Computed values

- free-standing (011) slab of polar orthorhombic (Pca21) ZrO2 with 7 cation layers, polar c axis, bare surfaces: PBEsol on r²SCAN+rVV10 geometries (remark: not checked against measurements; includes the effect of the field from its faces' net charge; it may have no barrier to the lower form; only metastable) surface excess energy per unit area relative to the parent crystal, averaged over both sides 1.607 J/m², total energy relative to the bulk m-phase (P21/c) 594.2 meV per cation
- unsupported 8-cation-layer Hf0.5Zr0.5O2 (112) slab cleaved from the tetragonal P42/nmc phase, Miller indices referred to a 3.6 × 3.6 × 5.2 Å cell, alternating Hf and Zr planes, 1 O each replaced by 2 Cl per surface per 37 Å² cell: LDA on r²SCAN+rVV10 geometries (remark: not checked against measurements; the film left that phase as it relaxed, and what it became depends on the search) surface excess energy per unit area, averaged over the top and bottom surfaces and referenced to the crystal and free HCl and H2O at 0 K 0.496 J/m², E_rel w.r.t. bulk monoclinic P21/c, HCl(g) and H2O(g) at 0 K 226.6 meV per cation, magnitude of the vacuum-level offset between the two faces 0.00 eV
- free-standing (001) slab of polar orthorhombic (Pca21) HfO2 with 6 cation layers, polar axis [001], clean surfaces, cell relaxed in plane, unrelaxed areas, surfaces named by the polarization before relaxation: r²SCAN+rVV10 (remark: not checked against measurements; the film left that phase as it relaxed, and what it became depends on the search) surface excess energy per unit area relative to the parent crystal, averaged over both sides 1.666 J/m², total energy relative to the bulk m-phase (P21/c) 498.9 meV per cation, vacuum level step across the film (positive-polarization side minus negative-polarization side) 0.00 eV